Calculated properties

| formula | symmetry | theory | remark | energy relative to the Cmmm structure [meV/atom] |
|---|---|---|---|---|
| VAl | Cmcm | LDA | doubtful: it includes the strain energy of another functional's geometry | 99.60 |
| VW | Fd-3m, no. 227 | RPA@r2SCAN | - | -11.27 |
| CuPt3 | I4/mmm, no. 139 | LDA | doubtful: it includes the strain energy of another functional's geometry | 40.71 |
| WMo | Fd-3m | RPA@r2SCAN | - | 8.94 |
| tantalum pentoxide | Pbam, no. 55 | SevenNet-0+D3(BJ) (machine-learned potential) | doubtful: it relaxed to a cell whose proportions differ from the given one's by over 8% | 102.5 |
| IrTi | Cmcm, no. 63 | LDA | doubtful: it includes the strain energy of another functional's geometry | 5.06 |